Calculated properties

crystal  space group  functional  result
alpha-SnWO4  -  perturbation theory (r²SCAN)  electronic permittivity, as AMSET was given it 6.4
Sc5Tl4  P6_3/mcm, #193  r²SCAN  density 8.24 g/cm³; energy above competing phases 2 meV/atom; cohesive energy 3.53 eV/atom; states at Fermi level 0.65 per eV per atom